Task: estimate the MACE-MPA-0 (machine-learned potential) result for CoFeB₂ (space group #31) (-1.5% equibiaxial strain in (010)).
Answer: average volume per atom 7.6 Å³ per atom